Simulation summary

DFT-HSE06 run on wurtzite GaN, Fᵢ–Ca(Ga) center, charge -1, spin 1/2, about C1 symmetry, nucleus: Ga with 4 N at 1.93 to 1.97 Å, 1.97 Å from the atom with the most spin finished: CQ(⁶⁹Ga) = 20.1 MHz, asymmetry parameter η = 0.73, ∫(ρ↑ − ρ↓) dV over the atom's Voronoi cell = -0.007 electrons, s contribution to the site's PAW-sphere spin magnetisation = -0.005 electrons, PAW-sphere p spin population of the atom = -0.011 electrons, d-projected spin magnetization within the atom's PAW sphere = 0.005 electrons
r2SCAN on HSE06 geometries run on β-Ga₂O₃, S(O)–Li(Ga) center, charge +1, spin 1/2, on the Ga site with 4 O at a mean 1.84 Å and the O site with 3 Ga at a mean 1.91 Å, about C1 symmetry, nucleus: Ga with 4 O at 1.81 to 1.94 Å, 2.94 Å from the atom with the most spin (remark: this charge is never the stable one) finished: CQ(⁶⁹Ga) = 45.4 MHz, ∫(ρ↑ − ρ↓) dV over the atom's Voronoi cell = 0.003 electrons